r²SCAN gives In_Sn in SnSi3 [P-4m2] (10% In) (remark: doubtful: the k-points may have missed a band edge, or a crossing of bands) a theoretical maximum bandgap in the neighbourhood of the Fermi energy of 0.534 eV.

HSE06@PBE predicts that In2AlGaO6 [R3] has a theoretical maximum bandgap in the neighbourhood of the Fermi energy of 3.383 eV and a theoretical energy of the lowest unoccupied state relative to the highest occupied state of 3.383 eV.